DFT results

crystal; system; method; remark; result
non-crystalline Ga-Zn oxide of metal composition Ga:Zn = 5:1; "O atom (bonded to 2 Ga and 2 Zn; to 2 Ga and 1 Zn without the defect; 3.51 Å from the defect) at an O vacancy holding one H (charge +1; as H on metal; the missing O was bonded to 3 Ga; nearest metals Ga at 1.8 Å, Ga at 1.8 Å, Ga at 2.0 Å, Zn at 2.9 Å and Ga at 3.0 Å)"; r2SCAN meta-GGA; "such values missed their lab check; a learned potential made the glass"; "¹⁷O QCC (C_Q) 4.03 MHz; EFG asymmetry parameter η 0.57"
(001)-oriented polar orthorhombic Hf0.5Zr0.5O2 (space group Pca2_1) between short-circuited titanium-terminated TiN(111) electrodes; 8 cation planes thick, ordered alloy, rock-salt TiN strained to fit the film, abrupt single-domain model, polarization counted from cubic fluorite, with Sc in place of all the outermost cations and 1/2 O removed for each outermost cation at its top interface; RPBE on r2SCAN+rVV10 geometries; "not checked against measurements; electrons in the film probably pin an interface's barrier; such voltages were far off in lab checks, mostly with the wrong sign"; built-in bias from the top-minus-bottom electron barrier difference at zero electric displacement 0.72 V
gaseous CrO2(OiPr)2; name: diisopropoxodioxochromium; ωB97X-D3(BJ); -; zero-point vibrational energy 5.610 eV
bare TiN(100); one impact of a neutral 35 eV Ar atom, incident along the normal, aimed at a point 0.1 Å from the middle of the widest gap between the top atoms, on a line that passes 1.40 Å from N at the top and 1.58 Å from N at the top, slab at 0 K, depths below the host's highest atom, negative above it; r2SCAN molecular dynamics; one trajectory, not a mean; "projectile depth after 1 fs -3.82 Å; projectile depth after 6 fs -3.17 Å; projectile depth after 11 fs -2.52 Å; projectile depth after 16.1 fs -1.87 Å; projectile depth after 21.4 fs -1.23 Å; projectile depth after 26.5 fs -0.73 Å"